First-principles data

## MgAl2O4 spinel (space group Fd-3m), Pt on Al's site
DD-RSH-CAM results
remark: this charge state isn't settled
minimum Pt–O interatomic distance in charge state -3: 2.00 Å
off-centre displacement of the Pt atom at charge -3: 1.07 Å